Computed values

Al3 Ga1 Pt2 Si2 Sr2 in No. 5 was studied in SG4, where its average DOS within approximately ±0.4 eV of the Fermi level equals 0.365 states/eV per atom and its SrPtAl₂Si–SrPtGa₂Si mixing energy (I4mm endmembers as reference) equals 2.452 meV/atom. The (11-20) surface plane of Cd3 Hg1 S2 Se2 in No. 160 (10.5 Å film) was studied in HSE12, where its calculated minimum vertical band gap equals 2.213 eV. Within HSE, the (010) surface plane of Ge3 Si1 in No. 11 (11.8 Å film, hydrogen-capped) is found to have an electron affinity χ of 3.2 eV. USbBi in P4/nmm was studied in GGA-PBEsol, where its length of lattice vector a equals 4.353 Å and its c lattice constant equals 8.639 Å. Within GGA-PBEsol, a (100) film of CaCo2Si2 (about 10 Å thick, with Zn for the outermost Co) is found to have a mean nearest-neighbor separation of 2.428 Å, a distance between the outermost atomic planes of 8.077 Å and a distance from a substituted site to the nearest host atom in the film of 2.334 Å. Within rSCAN, NbV2 in Fd-3m is found to have an average DOS within approximately ±0.4 eV of the Fermi level of 1.282 states/eV per atom. A (11-20) film of Ba3Au (about 14 Å thick, with Pd for the outermost Au) was studied in HSE, where its calculated bandgap equals 0.0 eV. A neutral Br interstitial in PbBrI in R-3m (24-atom cell) was studied in r2SCAN+rVV10, where its calculated largest gap near EF equals 2.689 eV and its calculated energy separation between the highest filled and lowest empty states equals 0.000 eV.